First-principles data

Calculations on InBAsP (I2_12_12_1) with revPBE (remark: doubtful: it includes the strain energy of another functional's geometry) yield an enthalpy of mixing ΔH_mix from the P-4m2 end members InBAs2 and InBP2 of 0.654 meV/atom.
Calculations on Ni2Ti2GeSi (P2_1/m) with r²SCAN+rVV10 yield an electronic density of states near the Fermi level (within about 0.4 eV) of 0.489 states/eV per atom.